Simulation summary

Ba2Ga5Al3 in Ibam was studied in r²SCAN, where its unscreened intraband plasma energy equals 3.94 eV, its minimum unscreened plasma energy over polarizations equals 2.40 eV, its energy of the lowest plasmon mode equals 12.02 eV, its solar absorptance at zero transmittance equals 39 %, its T_lum (film thickness 10 nm) equals 15 % and its spectral extent of optical hyperbolicity equals 0.00 eV.
Within r²SCAN, Y4Fe7Ge6 in Im-3m is found to have a number of 4p electrons per germanium atom in filled states of 3.2 and a centre of gravity of the occupied Ge 4p states with respect to the Fermi energy of -2.97 eV.